Calculated properties

orthorhombic PbCu3TeO7 (space group Pnma, No. 62); r²SCAN+U; shortest Cu–O bond length 1.88 Å; shortest Te–O bond length 1.88 Å; shortest Pb–O bond length 2.41 Å
tetragonal WCrAsO (space group P4/nmm, No. 129); r2SCAN meta-GGA; shortest Cr–O bond length 1.97 Å; shortest Cr–As bond length 2.53 Å; shortest W–As bond length 2.59 Å